Simulation summary

one He atom interacting with a free-standing 1H-MoSe2 monolayer containing one V_Se on its top face by transition-state theory on rev-vdW-DF2 on r2SCAN+rVV10 geometries (remark: not checked against measurements; rough, by a factor of ten or more; no tunnelling) => common logarithm of the passage rate in s⁻¹ through one opening from gas at 1 bar and 25 °C -70.6, common logarithm of the passage rate in s⁻¹ through one opening from gas at 1 bar and 400 °C -27.6
the gas-phase abstraction W(CH3)6 + OH → W(CH2)(CH3)5 + H2O by PW6B95-D3(BJ)//ωB97X-D3(BJ) (remark: the same calculation in ωB97M-V missed its lab check on activation energies) => activation enthalpy at 298 K relative to the separated reactants on the doublet surface -19.6 kJ mol⁻¹
diamond cubic silicon (Fd-3m), point defect W_Si, charge -1, spin 1/2, about D2d symmetry, nucleus: Si with 4 Si at 2.35 to 2.36 Å, 7.71 Å from the atom with the most spin, mean of 4 alike by r2SCAN on HSE06 geometries (remark: the isotropic part lacks core polarization) => isotropic hyperfine constant a(²⁹Si) -3.03 MHz, A_dip(²⁹Si) (A∥ = A_iso + 2A_dip) -0.21 MHz
bixbyite indium sesquioxide, erbium-for-indium substitution, C2-symmetric In site, charge +2, no free-carrier scattering, 1e20 defects/cm³ by r2SCAN + T-matrix and Boltzmann transport (remark: this method missed its lab check on dopants that give free carriers; the defect's scattering is probably a little low) => reduction in lattice thermal conductivity at 300 K 20 %, increase in thermal resistivity at 300 K 18 m K/kW
amorphous In-Zn mixed oxide with a molar In-to-Zn ratio of 1:2, In atom (bonded to 6 O at 2.13 to 2.26 Å), defect-free, quenched sample 3 by HSE06 on r2SCAN geometries (remark: such values missed their lab check, which had only other elements; a learned potential made the glass) => ¹¹⁵In quadrupole coupling C_Q (eQV_zz/h) -124 MHz
clean germanium (111) surface with a 2×2 array of adatoms, reaction Si2Cl6(g) → SiCl3* + SiCl3* (dissociative adsorption; SiCl3 goes to the Ge rest atom and SiCl3 to the Ge adatom) at an adatom and the nearest rest atom (bare Ge and bare Ge), 1.66 nm² cell by r2SCAN+rVV10 (remark: not checked against measurements) => precursor-state adsorption energy before reaction (negative = bound) -0.52 eV, energy change on going from the separated reactants to the product -1.71 eV
amorphous In-Ga oxide (In:Ga = 1:5), O atom (bonded to 2 In and 1 Ga; 2.83 Å from the defect) at interstitial H (charge -1; as H on metal; nearest metals Ga at 1.6 Å, Ga at 1.9 Å, Ga at 2.6 Å, Ga at 2.9 Å and Ga at 3.0 Å) by LAK on r2SCAN geometries (remark: such values missed their lab check; a learned potential made the glass; usually not the lowest form at this charge) => nuclear quadrupole coupling constant C_Q of ¹⁷O -4.57 MHz
baddeleyite (zirconia), point defect Sc_Zr, charge +1, spin 1, about C1 symmetry, nucleus: Sc with 7 O at 2.10 to 2.22 Å, part of the defect, 2.16 Å from the atom with the most spin by HSE06 (remark: transition-metal guests' couplings missed their lab check; a lower, rearranged state exists) => ⁴⁵Sc principal hyperfine coupling constant (smallest in magnitude) -10.8 MHz, intermediate-magnitude principal value of the ⁴⁵Sc hyperfine tensor -12.1 MHz, principal ⁴⁵Sc hyperfine coupling constant (largest in magnitude) -12.8 MHz, core contribution to the ⁴⁵Sc Fermi contact term 1.14 MHz
β-gallium oxide, Li_i-Zn_Ga associate, charge +1, spin 1/2, on the Ga site with 4 O at a mean 1.84 Å, about C1 symmetry, nucleus: Ga with 4 O at 1.81 to 1.90 Å, 1.9 Å from the atom with the most spin by HSE06 (remark: the isotropic part lacks core polarization) => smallest-magnitude principal value of the ⁶⁹Ga hyperfine tensor -57.6 MHz, gallium-69 hyperfine parameter along the principal axis of second-strongest coupling -58.5 MHz, ⁶⁹Ga principal hyperfine coupling constant (largest in magnitude) -60.7 MHz
the gas-phase dissociative electron attachment e⁻ + Cu(nacnac)(NCMe) → Cu(NCMe) + nacnac⁻, NCMe: acetonitrile, nacnac: N,N'-dimethyl-2,4-pentanediiminato by PBE0-D3(BJ)//ωB97X-D3(BJ) (remark: not checked against measurements) => thermodynamic threshold energy at 0 K 2.34 eV
initially bare Co(0001), after adsorbing 4.8 Cl per nm², removal of one surface atom as CoCl3(g), 0.63 nm² cell by r2SCAN+rVV10 (remark: not checked against measurements; an upper bound) => ΔE_removal at the most favorable site found, with any ligands drawn from the surface 6.99 eV
structurally amorphous Ti48B12N40, melt-quenched, atoms at rest by PBEsol + Kubo-Greenwood (remark: the same calculation in r2SCAN missed its lab check on glasses; some light atoms bonded to each other; a learned potential made the glass) => ρ0 261 μΩ·cm